Simulation summary

[r2SCAN+rVV10//rev-vdW-DF2] BCl3* dissociation to BCl2* + Cl* on B/Mo(321) with 23.4 B atoms/nm², A = 1.11 nm² (remark: the same calculation in rev-vdW-DF2 missed its lab check on clean surfaces' barriers; the layer has a lower arrangement that the search missed; the saddle has no imaginary mode on a rigid slab; the surface itself rearranges; counts from the reactant's rearranged layer): energy of the activated complex relative to the reactant in the gas phase = -0.99 eV